{"formula": "wurtzite GaN", "sg": "P63mc", "case": "Be on Ga's site next to Be on Ga's site, charge -1, spin 1/2, about Cs symmetry, nucleus: Ga with 4 N at 1.93 to 1.96 Å, 1.94 Å from the atom with the most spin, mean of 2 alike", "xc": "r2SCAN on HSE06 geometries", "remark": "the isotropic part lacks core polarization; in a test radical the isotropic part was over 25% off the all-electron value", "gallium-69 contact hyperfine constant [MHz]": -111, "dipolar hyperfine coupling T(⁶⁹Ga) (A∥ = A_iso + 2T) [MHz]": 1.53}